Computed values

PW6B95-D3(BJ)//ωB97X-D3(BJ) (ωB97X-V for some structures) gives WCl₅ + SiHCl₃ → W(SiCl₃)Cl₄ + HCl (silylation, gas phase) (remark: not checked against measurements; strong spin-orbit coupling is left out) a ΔH‡(298 K) relative to separated reactants on the doublet surface of 121.2 kJ/mol.
PBEsol + Kubo-Greenwood gives randomly placed Al vacancies in Al5Mo (R-3c) (6.2 per 100 lattice sites, or 8% of the Al sites, atoms at rest, averaged over directions) (remark: not checked against measurements; many defects may have changed form on relaxing) a ρ_0 of 121 μΩ cm and a specific residual resistivity of the defects ρ_0/c of 19 μΩ cm per % of sites.
r²SCAN+rVV10 gives one Ga atom on free-standing monolayer 1T-SnS2 with one S vacancy in the upper face (where it lands from above) (remark: this method missed its lab check) a height above the mid-plane of the sheet of 2.73 Å.
r2SCAN gives a Ga atom (bonded to 4 O; 3.27 Å from the defect) at an O vacancy (charge 0; the missing O was bonded to 4 In; nearest metals In at 1.9 Å, In at 2.1 Å, In at 2.2 Å, Ga at 3.3 Å and In at 3.6 Å) in amorphous indium-gallium oxide (1:2 In:Ga) (remark: not checked against measurements; a learned potential made the glass; with the core hole its sign may differ) a Ga 1s BE shift (initial state only) vs. mean Ga BE of the defect-free film of 0.25 eV and an initial-state gallium 1s core-electron binding energy minus that of the same atom without the defect of 0.09 eV.
r2SCAN gives Ge on Ga's site with added H near the interface of amorphous Al2O3 on amorphous InGa3Zn2O8 (2.1 Å into the amorphous InGa3Zn2O8 from interface 1) (remark: one site in one model; includes a wider rearrangement of the stack; not checked against measurements) an energy gain on capture of a free H atom (positive if bound) without change of the charge state +1 of 1.88 eV, an E_b(H) at E_F = E_V of a-InGa₃Zn₂O₈ (vs. free H atom, E_b > 0 means bound) of 4.48 eV, a binding energy E_b referenced to an isolated H atom, positive for a bound state, for the Fermi level at the middle of the amorphous InGa₃Zn₂O₈ band gap of 3.63 eV and a dissociation energy for release of a free H atom, E_F = E_CBM of a-InGa₃Zn₂O₈ of 2.77 eV.
RPBE predicts that a single Mo atom adsorbed on a pseudomorphic Pd single layer on Mo(110) (remark: the same calculation in r2SCAN+rVV10 missed its lab check on metal adatoms; functionals disagree on its spin; the added element's arrangement is assumed) has an adatom adsorption energy, E_ads = E(slab+atom) − E(slab) − E(atom) of -2.220 eV.
LDA on r²SCAN+rVV10 geometries predicts that Zr in place of Hf at the head-to-tail 90° domain wall on (011) in polar orthorhombic (Pca21) Hf0.5Zr0.5O2 (a twin that exchanges b and c, by the operation (a,c,b), cations ordered in planes that alternate along a, charge 0, defect at (0, 0, 0) of the non-polar parent's cell, one defect per 75 Å² of wall) (remark: not checked against measurements) has an E_bind (defect–wall, positive when attractive) of 0.003 eV and an absolute energy difference between the two domains of 0.000 eV.
rev-vdW-DF2 predicts that CH₃NH adsorbate on the aluminum-terminated (001) face of θ-CuAl₂ has a nearest surface Al distance from adsorbate N of 1.99 Å, an intramolecular C–H bond length of the adsorbed species of 1.10 Å, an intramolecular C–N bond length of the adsorbed species of 1.49 Å and an intramolecular N–H bond length of the adsorbed species of 1.03 Å.
RPBE ΔSCF on r²SCAN+rVV10 geometries gives a Cl atom (bonded to 3 Ru of the surface) of reacted SnCl4 (split into Cl3Sn (on O and Ru) and Cl (on Ru)) on Ru(0001), with a quarter layer of O in hcp hollows (2×2) (coverage 0.99 per nm²) (remark: not checked against measurements; other products may be lower) a ΔBE(Cl 2p3/2) vs. Cl bonded to Sn in SnCl₄(g) (adsorbate-free surface work function Φ added) of -2.60 eV.
r2SCAN predicts that an O atom (bonded to 2 In, 1 Ga and 1 Zn; 2.76 Å from the defect) at interstitial H (charge -1; as H on metal; nearest metals Ga at 1.6 Å, Zn at 1.7 Å, In at 2.9 Å, Zn at 3.0 Å and Zn at 3.5 Å) in InGaZnO₄ in the amorphous phase (remark: not checked against measurements; a learned potential made the glass; usually not the lowest form at this charge; includes a lasting rearrangement of the glass; without the cell's charged background, about 0.2 eV higher per unit of positive charge; with the core hole its sign may differ) has an O 1s BE shift (initial state only) vs. mean O BE of the defect-free film of 0.13 eV and an initial-state oxygen 1s core-electron binding energy minus that of the same atom without the defect of 0.10 eV.
r²SCAN ΔSCF predicts that a Ga atom (with a share of the trapped electrons; neighbours O at 1.94, 1.95 and 2.05 Å; nearest metal Zn at 2.42 Å; 4.25 Å from the defect) at interstitial H (charge -1; as a hydroxyl; nearest metals Zn at 2.6 Å, Zn at 2.6 Å, Zn at 2.6 Å, Zn at 2.7 Å and Zn at 2.7 Å) in amorphous gallium-zinc oxide (2:1 Ga:Zn) (remark: not checked against measurements; a learned potential made the glass; metals trap two of the electrons, and in HSE06 such forms are almost never as stable as charge +1; includes a lasting rearrangement of the glass; without the cell's charged background, about 0.2 eV higher per unit of positive charge) has a Ga 2p core-level binding energy shift relative to the Ga average in the defect-free film of -0.52 eV.
r2SCAN gives an O atom (neighbours Ga at 1.81 Å (which has 3 O), Ga at 1.84 Å (4 O); 2.44 Å from the defect) at interstitial H (charge 0; as H on metal; nearest metals Ga at 1.7 Å, Ga at 2.7 Å, In at 2.9 Å, Ga at 3.0 Å and Ga at 3.1 Å) in amorphous In-Ga-Zn oxide (In:Ga:Zn = 1:2:1) (remark: a learned potential made the glass; this form is never the stable one in HSE06) a s-orbital spin population in the atom's PAW sphere of 0.003 electrons and a p component of the local spin magnetization in the PAW sphere of 0.215 electrons.
ωB97M-V with measured sublimation enthalpies and rev-vdW-DF2's formation energy of the solid gives the reaction TiBr4(g) + 13/3 Al(CH3)3(g) + 13/2 H2(g) → Al3Ti(s) + 4/3 AlBr3(g) + 13 CH4(g) (remark: this method missed its lab check) a change in enthalpy on reaction, ΔH, at 298 K of -9.30 eV.
ωB97M-V//r²SCAN+rVV10 gives the reaction O-SiMe3* + WF6 → O-WF5* + SiMe3F (inhibitor's displacement; following O-H* + SiMe3(NMe2) → O-SiMe3* + HNMe2; the grafted Si is bonded to one O of the surface) on hydroxylated α-cristobalite SiO₂(101) with 4.9 single silanols per nm² (1.63 nm² surface cell) (remark: not checked against measurements) an E_ads before reaction (negative = bound) of -0.40 eV, a reaction energy from separated reactants to separated products of -0.21 eV, a reaction energy from separated reactants to adsorbed products, before desorption of -0.76 eV and a desorption energy of the gaseous product of 0.55 eV.
r²SCAN ΔSCF on HSE06 geometries predicts that an O atom (bonded to 1 Ga at 1.97 Å and 2 In at 2.12 to 2.17 Å; 2.0 Å into the amorphous InGaZnO4 from the interface) in a stack of a-HfO₂ on a-InGaZnO₄ (remark: atoms' shifts narrowly missed their lab check; one small model of the interface) has an O 1s chemical shift from the average binding energy in the bulk-like region of the amorphous InGaZnO₄ of -0.08 eV.
r²SCAN with a full core hole predicts that an O atom (neighbours In at 2.09 Å (which has 5 O), In at 2.12 Å (5 O), In at 2.12 Å (5 O); 2.35 Å from the defect) at an O vacancy (charge 0; the missing O was bonded to 3 In and 1 Ga; nearest metals In at 1.7 Å, Ga at 1.7 Å, In at 2.6 Å, In at 2.8 Å and In at 3.5 Å) in a-In–Ga–Zn–O with cation ratio In:Ga:Zn = 3:1:1 (spectrum broadened by 1 eV, photon energies calibrated using the experimental ZnO peak) (remark: not checked against measurements; a learned potential made the glass) has a peak absorption cross section at the oxygen K edge (1st peak out of 3) of 1.10 Mb, an O K-edge absorption cross section at the 2nd of 3 peaks of 0.59 Mb and an oxygen K-edge X-ray absorption cross section at peak 3 of 3 of 0.57 Mb.
ωB97M-V/SMD//B3LYP-D4 gives the third activated complex formed as the OH⁻ ion breaks the Si–N bond of Si(OH)₂F-NHSiH₃ (a cluster mimicking silicon nitride) in aqueous solution (3 further explicit waters, etchant at 1 mol/L, associative path; at this point: H transfer) a WBI of the Si–N bond to the leaving group of 0.35, an intrinsic atomic orbital (IAO) charge on the Si center of 1.87 e and a leaving N atom charge (IAO) of -0.94 e.
LDA gives Y/F co-substituted polar orthorhombic HfO₂, Y at 3.12% of the cation sublattice and F at 1.56% of the anion sublattice (zero pressure, one Hf₃₁YO₆₃F SQS) (remark: not checked against measurements) a lattice parameter a of 5.190 Å, a lattice constant b of 4.987 Å and a c-axis lattice parameter of 5.010 Å.
r2SCAN predicts that a Si dangling bond backed by two C and one N near the nitrided SiO2/4H-SiC(11-20) interface (0.6 Å into the 4H-SiC from interface 1, total charge 0, reaction: Si• + HF → Si-F + H) (remark: one path at one site in one model; the products have a lower arrangement; not checked against measurements) has an energy of the reaction-path end point relative to the neutral dangling bond and HF at infinite separation of -0.46 eV.
LAK on r²SCAN geometries gives a Zn atom (bonded to 4 O; 3.47 Å from the defect) (the lower in coupling of 2 such) at an O vacancy (charge +2; the missing O was bonded to 4 Zn; nearest metals Zn at 2.1 Å, Zn at 2.3 Å, Zn at 2.3 Å, Zn at 2.4 Å and Zn at 2.9 Å) in amorphous gallium-zinc oxide (1:5 Ga:Zn) (remark: such values missed their lab check; a learned potential made the glass) a ⁶⁷Zn quadrupole coupling constant (C_Q) of -17.9 MHz.
r2SCAN predicts that a Ga atom (neighbours O at 1.82, 1.83, 1.88 and 2.03 Å; nearest metal Ga at 2.73 Å; 1.92 Å from the defect) at an O vacancy (charge +2; the missing O was bonded to 3 Ga and 1 Zn; nearest metals Ga at 1.9 Å, Zn at 2.4 Å, Ga at 2.4 Å, Ga at 2.5 Å and Ga at 3.2 Å) in amorphous gallium-zinc oxide (5:1 Ga:Zn) (remark: not checked against measurements; a learned potential made the glass; without the cell's charged background, about 0.2 eV higher per unit of positive charge; with the core hole its sign may differ) has a Ga 1s BE shift (initial state only) vs. mean Ga BE of the defect-free film of 1.07 eV and an initial-state gallium 1s core-electron binding energy minus that of the same atom without the defect of 0.89 eV.
PBE0-D3(BJ)/SMD//B3LYP-D4 predicts that the breaking of the germanium-germanium bond in Ge(GeH₃)₃-GeH₃ (a molecular model of germanium) by the HF₂⁻ ion in water (explicit solvation by 3 extra waters, 1 molar etchant, direct channel, not via an adduct) (remark: this method missed its lab check) has a ΔG of the reactant complex vs. separated reactants (25 °C) of 29.4 kJ/mol, a G_rel of the intermediate after bond scission and attachment of a new group to the center (25 °C, reference: separated reactants) of 162.7 kJ/mol, a G_rel of the 2nd TS (2 H transfers, T = 25 °C, zero at isolated reactants) of 175.8 kJ/mol and a Gibbs energy ΔG of the post-reactive complex relative to the reactants at infinite separation (25 °C) of 70.3 kJ/mol.
r²SCAN+rVV10 gives a slab model of the orthorhombic Pca21 HfO₂ (011) surface (free-standing, 12 cation layers) (polar axis: c, cell area: 37 Å², adsorbed H₂O: 3 per face, H⁺ moved from positive to negative face: 1) (remark: not checked against measurements) an average M–O_3c bond length on the negative polar face of 2.10 Å, a mean Bader charge on O atoms coordinated to 3 cations on the negatively poled surface of -1.31 e, an average bond length of OH coordinated to 1 cation on the negatively polarized surface of 2.07 Å, an avg. Bader partial charge of OH (bound to 1 cation, negative polar surface) of -0.67 e, an average M–OH distance for OH bridging 2 metal centers on the P− side of 2.20 Å and a mean atoms-in-molecules (AIM) charge of OH shared by 2 cations on the negatively poled face of -0.71 e.
ωB97X-D3(BJ) predicts that gaseous SeO(OH)2⁻ (doublet, in loosely held pieces, anion of: dihydroxooxoselenium) has a shortest selenium–oxygen distance of 1.666 Å.